DFT results

According to r2SCAN, orthorhombic LaRh2Ga5 (Immm) has an interband ε2 (3 eV) of 11 and an interband ε2 (5 eV) of 7.9.
According to r2SCAN, tetragonal TiRhPdSn (I-4m2) has an interband ε2 (0.5 eV) of 54, an interband ε2 (0.75 eV) of 43, an interband ε2 (1 eV) of 33, an interband ε2 (1.25 eV) of 29, an interband ε2 (1.5 eV) of 23 and an interband ε2 (2 eV) of 20.
At the r2SCAN level, Cu3Au-type La3In shows an interband ε2 (3 eV) of 8.5 and an interband ε2 (5 eV) of 7.1.
At the r2SCAN level, TaW2Mo8 (C2/m) shows an interband ε2 (0.5 eV) of 56, an interband ε2 (0.75 eV) of 25, an interband ε2 (1 eV) of 26, an interband ε2 (1.25 eV) of 26, an interband ε2 (1.5 eV) of 30 and an interband ε2 (2 eV) of 29.
According to r2SCAN, tetragonal Mg2AuZn (P4/mmm) has an interband ε2 (3 eV) of 3.4 and an interband ε2 (5 eV) of 2.4.
According to r2SCAN+rVV10, hexagonal Tm6FeSb2 (P-62m) has an interband ε2 (3 eV) of 13 and an interband ε2 (5 eV) of 8.4.
At the r2SCAN level, CaAg2Si2 (P4/nmm) shows an interband ε2 (0.5 eV) of 61, an interband ε2 (0.75 eV) of 29, an interband ε2 (1 eV) of 23, an interband ε2 (1.25 eV) of 22, an interband ε2 (1.5 eV) of 22 and an interband ε2 (2 eV) of 7.7.
According to r2SCAN, tetragonal Ba2Au4In3Sb (P-4m2) has an interband ε2 (0.5 eV) of 79, an interband ε2 (0.75 eV) of 50, an interband ε2 (1 eV) of 34, an interband ε2 (1.25 eV) of 28, an interband ε2 (1.5 eV) of 25 and an interband ε2 (2 eV) of 17.
At the r2SCAN level, orthorhombic Zr3Au4Zn4 (Immm) shows an interband ε2 (3 eV) of 11 and an interband ε2 (5 eV) of 9.2.
At the r2SCAN level, Hf4AlGeC2 (P-6m2) shows an interband ε2 (3 eV) of 13 and an interband ε2 (5 eV) of 8.1.
According to r2SCAN, orthorhombic ScAuZn (Immm) has an interband ε2 (3 eV) of 8.9 and an interband ε2 (5 eV) of 9.1.
According to r2SCAN, NbFe2Pt (P4/mmm) has an interband ε2 (0.5 eV) of 35, an interband ε2 (0.75 eV) of 32, an interband ε2 (1 eV) of 29, an interband ε2 (1.25 eV) of 25, an interband ε2 (1.5 eV) of 29 and an interband ε2 (2 eV) of 40.
According to r2SCAN, tetragonal Sr2IrPt3Ge4 (P-4m2) has an interband ε2 (0.5 eV) of 51, an interband ε2 (0.75 eV) of 50, an interband ε2 (1 eV) of 31, an interband ε2 (1.25 eV) of 31, an interband ε2 (1.5 eV) of 29 and an interband ε2 (2 eV) of 16.
At the r2SCAN level, orthorhombic Rh2AlSi (Cmcm) shows an interband ε2 (3 eV) of 9.3 and an interband ε2 (5 eV) of 8.1.
At the r2SCAN+rVV10 level, trigonal Ba3N2 (tribarium dinitride) (P-3m1) shows an interband ε2 (0.5 eV) of 1.9, an interband ε2 (0.75 eV) of 15, an interband ε2 (1 eV) of 11, an interband ε2 (1.25 eV) of 11, an interband ε2 (1.5 eV) of 8.0 and an interband ε2 (2 eV) of 4.6.
At the r2SCAN level, Y3Rh2Ir (P-3m1) shows an interband ε2 (3 eV) of 7.5 and an interband ε2 (5 eV) of 11.
According to r2SCAN+rVV10, monoclinic ordered TiSe1.5S0.5 (Pm) has an interband ε2 (3 eV) of 6.5 and an interband ε2 (5 eV) of 8.4.
At the r2SCAN level, tetragonal PtInSb (P4/nmm) shows an interband ε2 (0.5 eV) of 28, an interband ε2 (0.75 eV) of 37, an interband ε2 (1 eV) of 27, an interband ε2 (1.25 eV) of 23, an interband ε2 (1.5 eV) of 17 and an interband ε2 (2 eV) of 15.
According to r2SCAN, monoclinic BaAu4Sn (C2/m) has an interband ε2 (0.5 eV) of 70, an interband ε2 (0.75 eV) of 53, an interband ε2 (1 eV) of 37, an interband ε2 (1.25 eV) of 32, an interband ε2 (1.5 eV) of 27 and an interband ε2 (2 eV) of 17.
According to r2SCAN, tetragonal ZrZn2Si (P4/mmm) has an interband ε2 (3 eV) of 21 and an interband ε2 (5 eV) of 11.
According to r2SCAN, Pd7SnSb2Te2 (I4/mmm) has an interband ε2 (3 eV) of 8.1 and an interband ε2 (5 eV) of 5.6.
At the r2SCAN level, V3Ru4Si (R-3m) shows an interband ε2 (0.5 eV) of 53, an interband ε2 (0.75 eV) of 35, an interband ε2 (1 eV) of 30, an interband ε2 (1.25 eV) of 29, an interband ε2 (1.5 eV) of 40 and an interband ε2 (2 eV) of 43.
At the r2SCAN level, orthorhombic Zr2RhPd5 (Pbam) shows an interband ε2 (0.5 eV) of 8.4, an interband ε2 (0.75 eV) of 6.5, an interband ε2 (1 eV) of 4.2, an interband ε2 (1.25 eV) of 5.5, an interband ε2 (1.5 eV) of 15 and an interband ε2 (2 eV) of 41.
At the r2SCAN level, cubic MnRuRhGa (F-43m) shows an interband ε2 (3 eV) of 20 and an interband ε2 (5 eV) of 7.9.